With HSE06, we obtain for Cu on Si's site in diamond cubic Si (space group Fd-3m) (charge +1, spin 1, about C3v symmetry, nucleus: Si with 3 Si at 2.35 to 2.36 Å and 1 Cu at 2.42 Å, 2.42 Å from the atom with the most spin) (remark: the ground state is unsure; rough, as it's sensitive to the k-mesh; the isotropic part lacks core polarization) a ²⁹Si A-tensor principal component of least magnitude of -4.54 MHz, an intermediate-magnitude principal value of the ²⁹Si hyperfine tensor of -4.54 MHz and a silicon-29 hyperfine interaction along the principal axis of strongest coupling of -9.97 MHz.